Compound, Symmetry, Method, Result
Hf2ZnNi3Al2, P-4m2, PBEsol, elastic tensor component C33 201.4 GPa; elastic tensor component C44 70.18 GPa; VRH Poisson's ratio 0.359; aggregate compressional wave velocity VP 4.837 km s⁻¹; isotropic aggregate VS 2.268 km s⁻¹; θD from the mean sound velocity 314.6 K
Rb2TiCl4Br2, I4/mmm, HSE06, heat of formation -1.9 eV/atom